Simulation summary

crystal, space group, system, theory, remark, smallest-magnitude principal value of the ²⁹Si hyperfine tensor [MHz], middle principal silicon-29 HFC value by magnitude [MHz], ²⁹Si HF tensor principal value Aii (largest in magnitude) [MHz]
4H-CSi, -, "native silicon interstitial (Si_i), 4H polytype, charge +3, spin 1/2, about C3v symmetry, nucleus: Si with 3 C at 1.83 Å and 6 Si at 2.36 to 2.37 Å, part of the defect and with the most spin", HSE06, this charge is never the stable one; the isotropic part lacks core polarization, -1033, -1033, -1154
Si, -, "gold–hydrogen complex (Au_Si–H_i), charge +1, spin 1/2, about C1 symmetry, nucleus: Si with 4 Si at 2.36 to 2.37 Å, 3.8 Å from the atom with the most spin", HSE06, the isotropic part lacks core polarization, -10.9, -11.4, -23.4
alpha-quartz SiO2, P3221, "vanadium (V, which isn't a vacancy) on Si's site, charge 0, spin 1/2, about C2 symmetry, nucleus: Si with 4 O at 1.61 to 1.62 Å, 3.18 Å from the atom with the most spin, mean of 2 alike", HSE06, the isotropic part lacks core polarization, -1.30, -1.84, -3.85
beta-N4Si3, P6_3/m, "gold-for-silicon substitution (Au_Si), charge -2, spin 1/2, about C1 symmetry, nucleus: Si with 4 N at 1.67 to 1.75 Å, 3.14 Å from the atom with the most spin", HSE06, the isotropic part lacks core polarization, -1.06, 5.13, 5.56